Crystal	Symmetry	System	Method	Result	observed
NiSbTe4	P2/m, monoclinic	+1.6% uniaxial strain along [100]	LDA	calculated energy band gap 0.00 eV	-
orthorhombic Cu2GeSe3	Imm2	-	SevenNet-l3i5 (machine-learned potential)	total energy with respect to the Cc-ordered phase -0.531 meV per atom	-
β-Si3N4	P63/m	-2.25% biaxial strain in the (10-10) plane	PBEsol	electron effective mass m* 0.68 mₑ	Si3N4 (amorphous): electron mass = 0.5 m_e (film, approximate value)
Hf4TiC5	R-3m, rhombohedral	-	PBEsol	volume 11.8 Å³ per atom	-
Sr2ScNbO6	Pmm2	-	PBE	calculated minimum direct band gap 1.568 eV	-
rock-salt CdTe	Fm-3m, cubic	-	LDA	bulk modulus B 63 GPa	bulk modulus = 68.7 GPa (6-coordinate, high-pressure phase)
TaVSn2S6TeSe	P3m1, trigonal	+0.8% biaxial strain in the (0001) plane	HSEsol	total magnetic moment per atom 0.13 μB/atom	-
LaBi3Fe4O12	Pm, monoclinic	-	PBE+U	unit-cell parameter a 5.504 Å; unit-cell edge length b 7.884 Å; unit-cell edge length c 5.701 Å; conventional unit cell angle β 90.40 degrees	-